We ran r2SCAN on tetragonal Pr₂Zr₂O₅Se₂ (space group I4/mmm) and found that its electron density-of-states effective mass is 1.5 m0, its Nc at 300 K is 4.6e+19 cm⁻³, its energy separation between the two lowest conduction bands is 0.02 eV, its mh* is 0.63 m0, its m*_DOS,h is 2.1 m0 and its NV (300 K) is 7.6e+19 cm⁻³. When tetragonal RaEuCuFeO₅ (space group P4mm) is calculated with r2SCAN+U, the electron density-of-states effective mass is 14 m0, the Nc at 300 K is 1.4e+21 cm⁻³, the energy difference from the first conduction band to the next with the same spin is 0.11 eV, the mh* is 0.60 m0, the m*_DOS,h is 1.7 m0 and the NV (300 K) is 5.5e+19 cm⁻³. We ran r2SCAN on orthorhombic TlY₂PuO₈ (space group Cmmm) and found that its electron density-of-states effective mass is 17 m0, its Nc at 300 K is 1.8e+21 cm⁻³, its energy difference from the first conduction band to the next with the same spin is 0.02 eV, its mh* is 1.5 m0, its m*_DOS,h is 1.5 m0 and its NV (300 K) is 4.6e+19 cm⁻³. When orthorhombic Dy₃GaS₆ (space group Cmc2₁) is calculated with r2SCAN, the electron density-of-states effective mass is 1.7 m0, the Nc at 300 K is 5.7e+19 cm⁻³, the energy separation between the two lowest conduction bands is 0.00 eV, the mh* is 0.80 m0, the m*_DOS,h is 1.5 m0 and the NV (300 K) is 4.6e+19 cm⁻³. We ran r2SCAN+U on tetragonal LiNiCoF₆ (space group P4₂nm) and found that its electron density-of-states effective mass is 22 m0, its Nc at 300 K is 2.6e+21 cm⁻³, its energy difference from the first conduction band to the next with the same spin is 0.17 eV, its mh* is 9.8 m0, its m*_DOS,h is 8.2 m0 and its NV (300 K) is 5.9e+20 cm⁻³. When triclinic C₁₂H₈F₃N₃O (space group P1̄) is calculated with r2SCAN+rVV10, the electron density-of-states effective mass is 5.1 m0, the Nc at 300 K is 2.9e+20 cm⁻³, the energy separation between the two lowest conduction bands is 0.02 eV, the mh* is 2.8 m0, the m*_DOS,h is 4.2 m0 and the NV (300 K) is 2.2e+20 cm⁻³. When cubic K₄U₃NbO₁₂ (space group Im3̄m) is calculated with r2SCAN+U, the electron density-of-states effective mass is 11 m0, the Nc at 300 K is 9.6e+20 cm⁻³, the energy difference from the first conduction band to the next with the same spin is 0.00 eV, the m*_DOS,h is 49 m0, the NV (300 K) is 8.5e+21 cm⁻³ and the splitting between the top valence band and the next same-spin band is 0.00 eV. When monoclinic C₁₃H₂₃BrO (space group P2₁) is calculated with r2SCAN+rVV10, the electron density-of-states effective mass is 7.4 m0, the Nc at 300 K is 5.1e+20 cm⁻³, the energy separation between the two lowest conduction bands is 0.00 eV, the mh* is 30 m0, the m*_DOS,h is 16 m0 and the NV (300 K) is 1.6e+21 cm⁻³.